{"formula": "amorphous Ga-Zn-O with Ga:Zn = 5:1", "case": "O atom (bonded to 3 Ga; 2.77 Å from the defect) at an O vacancy holding one H (charge +1; as H on metal; the missing O was bonded to 3 Ga; nearest metals Ga at 1.9 Å, Ga at 2.0 Å, Ga at 2.1 Å, Ga at 3.0 Å and Ga at 3.5 Å)", "xc": "LAK on r²SCAN geometries", "remark": "such values missed their lab check; a learned potential made the glass", "quadrupole coupling C_Q of ¹⁷O [MHz]": 4.72}